{"compound": "zinc-blende-type Ga0.75Sc0.25N alloyed with In at a cation fraction of 16.7%", "system": "0 GPa, Ga28Sc12In8N48 quasirandom supercell, single configuration", "method": "HSE06 on r2SCAN+rVV10 geometries", "remark": "not checked against measurements", "VBO vs. wurtzite phase, anion-site alignment [eV]": -0.12, "CBM relative to wurtzite CBM (aligned at the anions) [eV]": -0.18}
{"compound": "the reactant complex of the gas-phase reaction Al(CH3)3 + SiF(OSiH3)3 → Al(CH3)2F + Si(CH3)(OSiH3)3", "system": "singlet; second reactant: a molecular model of a fluoride; surface modeled: silica", "method": "r2SCAN-D4//ωB97X-D3(BJ)", "remark": "not checked against measurements", "relative enthalpy ΔH at 298 K (isolated reactants taken as zero) [kJ/mol]": -50.9}